crystal	system	theory	remark	lowest-formation-energy charge state across the whole amorphous In₃GaZn₂O₈ band gap [e]
Si_In near the a-HfO₂/a-In₃GaZn₂O₈ interface	a-In₃GaZn₂O₈ side, 0.4 Å from interface 2, site with 6 O nearest neighbors	HISS	one site in one model; shallow levels aren't counted; includes a wider rearrangement of the stack	1
Sn on In's site near the interface of amorphous Al2O3 on amorphous In3GaZn2O8	0.0 Å into the amorphous Al2O3 from interface 1, at a site bonded to 5 O	DFT-HSE06	one site in one model; shallow levels aren't counted	1